Calculated properties

Within PBEsol, triclinic Cd2BiSbAs2O10 [P1, #1] is found to have a formation energy per atom of -1.35 eV/atom.
tetragonal MgBePb2P4 [I-4, #82] was studied in r2SCAN+rVV10 (remark: doubtful: it includes the strain energy of another functional's geometry), where its formation energy per atom equals -0.12 eV/atom.
orthorhombic CaIn2SnBi2 [Pmc21, #26] was studied in r²SCAN, where its formation energy per atom equals -0.23 eV/atom.
Within HSE06, Co3Ni2Si5 [P4/mmm] (remark: doubtful: it includes the strain energy of another functional's geometry) is found to have a formation energy per atom of -0.20 eV/atom.
Within PBEsol, trigonal SnSi3O8 [P3m1, #156] is found to have a formation energy per atom of -2.41 eV/atom.
Within r²SCAN, hexagonal TaFeAs [P-62m, #189] (remark: doubtful: it relaxed to a cell whose proportions differ from the given one's by over 8%) is found to have a formation energy per atom of -0.25 eV/atom.
triclinic BaSrPt2In4 [P-1, #2] was studied in LDA (remark: doubtful: it includes the strain energy of another functional's geometry), where its formation energy per atom equals -0.72 eV/atom.
tetragonal nickel monogermanide [P4/nmm, #129] was studied in r²SCAN, where its formation energy per atom equals -0.14 eV/atom.
Within HSE06, Sb4SiSe7S [R3m] is found to have a formation energy per atom of -0.30 eV/atom.
orthorhombic Mo3WS8 [Imm2, #44] was studied in r2SCAN+D3(BJ)-ATM (remark: doubtful: it includes the strain energy of another functional's geometry), where its formation energy per atom equals -1.05 eV/atom.
Within PBEsol, Be8SeO7 [P3m1] is found to have a formation energy per atom of -2.35 eV/atom.
Within HSE06, hexagonal Nb2CoNi3 [P63/mmc, #194] (remark: doubtful: it includes the strain energy of another functional's geometry) is found to have a formation energy per atom of -0.10 eV/atom.